At the r2SCAN+rVV10 level, a ferroelectric o-phase (Pca21) ZrO$_2$ (001) layer between two grounded W (110) contacts (8 cation planes thick, bcc W strained to fit the film, abrupt single-domain model, polarization counted from cubic fluorite, with 1/2 F added for each outermost cation at its top interface, polarized away from the top interface) (remark: not checked against measurements; includes any change in the interface's reconstruction) shows an energy change from the stoichiometric interface (relative to F2 at 0 K, uncorrected) of -4.14 eV per F added. At the r2SCAN+rVV10 level, the band of the Si-O stretch of OH bonded to Si (mixed with the bend of OH bonded to Si; motion of the slab's own bonds; the lower in wavenumber of 2 such; 3 modes per cell) at the reacting site before the step O-SiMe3* + [AlMe2(OiPr)]2 → O-Al2Me3(OiPr)2* + SiMe4 (earlier: SiMe3(NMe2) binds at O-H and loses NMe2 as HNMe2) on α-cristobalite SiO$_2$(101) with a single-silanol density of 4.9 nm⁻² (supercell cross-section 1.6 nm²) (remark: such values missed their lab check in r2SCAN+rVV10) shows an ω$_{harm}$ (intensity-weighted mean) of 910 cm⁻¹ and a harmonic band position after H → D exchange of 768 cm⁻¹. At the DFT (PBEsol) level, the band of the antisymmetric Si-N stretch of NH bonded to two Si (one mode per cell) at the reacting site after the step N-H* + SiPh(OMe)3 → N-SiPh(OMe)2* + MeOH on β-Si3N4(0001) with 6.0 NH2 and 6.0 NH per nm² (1.5 nm² cell) (remark: such values missed their lab check in r2SCAN+rVV10; the product may have lower forms) shows a ν̃_harm of 964 cm⁻¹. According to transition-state theory on r2SCAN+rVV10, one He atom in amorphous Y2Si2O7 (at one cell's bottleneck, in a ring of 2 Y, 2 Si and 4 O atoms, centred 1.67 Å from the nearest atom of the undisturbed glass, closest contact He to O 2.11 Å) (remark: not checked against measurements; a learned potential made the glass; uncertain by an order of magnitude or more; a real film may be far more permeable) has a log10(P in mol/m/s/Pa) for the given cell, dilute-gas regime, 25 °C of -36.3, a log10(P in mol/m/s/Pa) for the given cell, dilute-gas regime, 200 °C of -27.7, a log10(P in mol/m/s/Pa) for the given cell, dilute-gas regime, 400 °C of -23.4 and a log10(P in mol/m/s/Pa) for the given cell, dilute-gas regime, 900 °C of -19.1. According to HSE06-D3//r2SCAN+rVV10, SiH$_2$I$_2$ on Si$_{0.5}$Ge$_{0.5}$(100) with mixed Si–Ge dimers, OH on the Si end and H on the Ge end, on alternate sides of the row (coverage 0.82 per nm², reacted: split into SiH2I (on Ge) and I (on Si), 1 I-Si bond opened) (remark: not checked against measurements; one random arrangement of the alloy; other products may be lower) has an adsorption energy of the reacted state relative to the gas-phase molecule (negative if exothermic) of -0.99 eV. At the DFT (PBEsol) level, the band of the symmetric Si-O stretch of O bonded to C and Si (the lower in wavenumber of 2 such; one mode per cell) at the reacting site after the step O-H* + SiPh(OMe)3 → O-SiPh(OMe)2* + MeOH on hydroxylated α-Al$_2$O$_3$(0001) slab bearing 15.3 bridging OH per square nanometer of surface (supercell cross-section 1.4 nm²) (remark: not checked against measurements; the product may have lower forms; rough, from few k-points) shows an IR intensity per cell summed over both in-plane directions of 39 km/mol. According to ωB97M-V//ωB97X-D3(BJ), the gas-phase ligand exchange SnCl2 + BBr3 → SnBrCl + BBr2Cl (remark: not checked against measurements) has an enthalpy of the singlet transition state for step 1 of 2 relative to the separated reactants at 298 K of -15.2 kJ mol⁻¹. At the r2SCAN+rVV10 level, the initially bare monoclinic WO$_3$ (001) surface after exchanging 5.5 O nm⁻² for 2 Br apiece (1.08 nm^2 surface supercell) (remark: a rebuilt layer, which a real surface needn't reach) shows a mean net atomic charge (Bader) of added Br with 1 W neighbours of -0.37 e and an average Br-W distance for added Br with 1 bonded W neighbors of 2.457 Å.